compound	space group	case	theory	remark	principal ²⁷Al hyperfine value (smallest in size) [MHz]	principal ²⁷Al hyperfine value (middle in size) [MHz]	principal ²⁷Al hyperfine value (largest in size) [MHz]
α-Al2O3	R-3c	interstitial Fe, charge +3, spin 1/2, about Ci symmetry, nucleus: Al with 6 O at 1.80 to 2.10 Å, 2.85 Å from the atom with the most spin, mean of 2 alike, the higher in isotropic coupling's size of 2 such	DFT-HSE06	the isotropic part lacks core polarization	5.55	5.66	9.27
AlN (aluminum nitride)	-	V$_{N}$-C$_{N}$ pair, charge +3, spin 1/2, about Cs symmetry, nucleus: Al with 3 N at 1.88 to 1.89 Å and 1 C at 1.93 Å, 1.93 Å from the atom with the most spin	DFT-HSE06	the isotropic part lacks core polarization	-25.1	-25.4	-25.9